Computed values

* CrB in Cmcm: LDA (remark: doubtful: it includes the strain energy of another functional's geometry) formation energy -0.57 eV/atom; vs measured: formation enthalpy = -75.4 kJ/mol, or -0.391 eV/atom (orthorhombic)
* CaPb2SnTe4 in P2/m, No. 10: PBEsol (remark: without LO-TO splitting) highest Γ-point phonon frequency 169 cm^-1
* Ti2Ru in P-3m1: r2SCAN lowest zone-center optical phonon frequency (negative if imaginary) 168.1 cm^-1
* Ba2HfSe4 in I4/mmm, No. 139: WC formation energy -1.75 eV/atom
* ScAgSSe in R3m, No. 160: LAK effective mass of electrons 0.78 m_0
* Pb6CdS7 in I4/mmm, No. 139: PET-OMAD-S (machine-learned potential) (remark: without LO-TO splitting) highest Γ-point phonon frequency 276 cm^-1
* HfH2SeS in C2/m, No. 12: HSE06+D3(BJ) (remark: doubtful) harmonic average of the effective mass of holes over crystal directions 0.300 m_0
* TiAgCu in I4mm, No. 107, lattice fixed to that of ZrAgCu: PBEsol+DMFT long-time d-shell moment in the paramagnet (maximum over sites) 0.598 μB, largest instantaneous d-shell magnetic moment 1.772 μB, quasiparticle mass enhancement factor m*/mb 1.695